DFT results

| Compound | Symmetry | Method | Density [g/cm3] | Energy above the convex hull of competing phases [meV/atom] | Total density of states (TDOS) at E_F [per eV per atom] |
|---|---|---|---|---|---|
| Ho4SnSe3 | I4/mmm | r2SCAN+rVV10 | 8.58 | 5 | 0.31 |